DFT results

LaCr₃O₆ (C2/m), temperature: 600 / Boltzmann equation in r2SCAN+U / mean width of the phonons, as a share of their frequency, at 600 K by the Boltzmann equation in r2SCAN+U 1.56 % / share of the lattice thermal conductivity that is tunnelling between modes at 600 K by the Boltzmann equation in r2SCAN+U 4.10 %